HSE03 gives PdCu [P-6m2, hexagonal] a DOS within ~0.2 eV of EF of 0.356 states/eV per atom and an average band velocity magnitude at EF of 7.693 10⁵ m/s.
optB88-vdW gives CoMoF6 [R-3, rhombohedral] (remark: not the ground state) a DOS within ~0.2 eV of EF of 1.565 states/eV per atom, an electron spin polarization in an energy window around EF of 16.40 % and a largest local magnetic moment (spin contribution) of 2.323 μ_B.
r2SCAN+SOC gives Mg2CdCuS4 [R3m] a DOS within ~0.2 eV of EF of 0.596 states/eV per atom.
r2SCAN+rVV10 gives Cr2AlB [P63/mmc] (-1.6% uniaxial strain along [11-20]) a DOS within ~0.2 eV of EF of 0.811 states/eV per atom, an E_strain of 2.397 meV atom⁻¹ and a longitudinal stress in uniaxial tension (+) or compression (−) of -4.196 GPa.
PBEsol+SOC predicts that TiGe [P213, cubic] (at the lattice parameters of CrGe) has a DOS within ~0.2 eV of EF of 0.762 states/eV per atom.
vdW-DF3-opt1 gives NbRh2Cu [P4/mmm, tetragonal] a DOS within ~0.2 eV of EF of 0.257 states/eV per atom and an average band velocity magnitude at EF of 4.841 10⁵ m/s.
DFT-r2SCAN predicts that Zr2PdGe [P4/mmm, tetragonal] has a DOS within ~0.2 eV of EF of 0.821 states/eV per atom, an average band velocity magnitude at EF of 3.832 10⁵ m/s, a direction-averaged ωp of 4.822 eV, a basal-plane Drude plasma energy ħω_p of 5.341 eV, an intraband plasma frequency ωp (E ∥ c) of 3.566 eV and a product of resistivity and electron mean free path, averaged over directions of 10.07 10⁻¹⁶ Ω m².
vdW-DF3-opt1 gives Si4Ge3Sn [R3m, rhombohedral] a DOS within ~0.2 eV of EF of 0.101 states/eV per atom.
r2SCAN+rVV10 gives LaLuS2 [P4/mmm, tetragonal] a DOS within ~0.2 eV of EF of 0.506 states/eV per atom and an average band velocity magnitude at EF of 7.215 10⁵ m/s.
r2SCAN+SOC predicts that Nb4N5 [I4/m] (+0.75% uniaxial strain along [100]) has a DOS within ~0.2 eV of EF of 0.209 states/eV per atom.
vdW-DF-cx predicts that Ba2AgAu4Sb3 [P-4m2, tetragonal] has a DOS within ~0.2 eV of EF of 0.280 states/eV per atom.
DFT-r2SCAN predicts that GaInNAs [Pmn21, orthorhombic] has a DOS within ~0.2 eV of EF of 0.015 states/eV per atom.
DFT-PBEsol predicts that YPd5Ge [P4/mmm] has a DOS within ~0.2 eV of EF of 0.153 states/eV per atom, a G_Hill of 61.43 GPa, an isotropic Young's modulus in the Voigt–Reuss–Hill (VRH) scheme of 162.9 GPa, a stiffness matrix element C11 of 218.8 GPa, a stiffness matrix element C12 of 137.3 GPa and a stiffness matrix element C13 of 113.7 GPa.
optB86b-vdW gives Hf3SSe2Te3 [P3m1, trigonal] (under biaxial strain of -3% in the (0001) plane) a DOS within ~0.2 eV of EF of 0.270 states/eV per atom.
DFT-r2SCAN predicts that La2CoSn [R3m] (remark: doubtful: the average over energy may be far from the value at the Fermi level itself, and can even change the other way) has a DOS within ~0.2 eV of EF of 0.894 states/eV per atom.
DFT-r2SCAN gives ReB2-type ruthenium diboride a DOS within ~0.2 eV of EF of 0.339 states/eV per atom.